InLi6Sn (P-6m2, No. 187) was studied in optB88-vdW (remark: doubtful: it includes the strain energy of another functional's geometry), where its enthalpy of formation equals -0.29 eV/atom.
Within optB88-vdW, Cl6CsV (C2/m, No. 12) is found to have a calculated min. direct gap of 0.807 eV.
C3Ta4Zr2 (P31m, No. 157) was studied in SevenNet-l3i5 (machine-learned potential), where its average volume per atom equals 15.1 Å3/atom.
Ba2LaTaO6 (I4/m) was studied in RS-DDH, where its calculated min. direct gap equals 5.839 eV.
CoRu5TaW (Immm, No. 71) was studied in HISS, where its average volume per atom equals 13.5 Å3/atom.
rock-salt BaO (Fm-3m) (at 2 GPa) was studied in DFT (LDA), where its low-frequency dielectric constant equals 74.3. As measured, BaO (rocksalt, Fm-3m) at ambient pressure has a static permittivity of 34.
Within DFT-PBEsol, WZr2 (C2/m, No. 12) is found to have an avg. 1NN shell distance (Zr site) of 3.151 Å.
Within DFT-r2SCAN, OTi2 (Pnnm, No. 58) is found to have a theoretical density of 5.136 g cm⁻³, a mean distance to the closest neighbouring atom of 2.089 Å, a cell length a of 4.724 Å, a b-axis length of 5.260 Å, a length of lattice vector c of 2.908 Å and a mean distance d_avg of the 3 nearest atoms from the Ti site of 2.095 Å. In experiments on OTi2 (hexagonal, P-3m1), the density is 5 g/cm³ (X-ray density).
ordered Ta0.375Nb0.625 (P4/mmm, No. 123) was studied in AM05, where its electronic DOS in a window of about ±0.2 eV centered on the Fermi energy equals 1.464 states/eV per atom.
ordered ZnSi0.75Ge0.25N2 (P1, No. 1) (at 1.5 GPa) was studied in PET-MAD-S 1.6 (machine-learned potential), where its average volume per atom equals 10.5 Å3/atom.
OsSb4 (C2221, No. 20) was studied in TPSS, where its CBM effective mass equals 0.51 m0.
fluorite-type NiSi2 ((110) biaxial strain, ε = -2.25%) was studied in DFT-r2SCAN (remark: without LO-TO splitting), where its highest-frequency Γ mode without LO–TO splitting equals 371 cm^-1.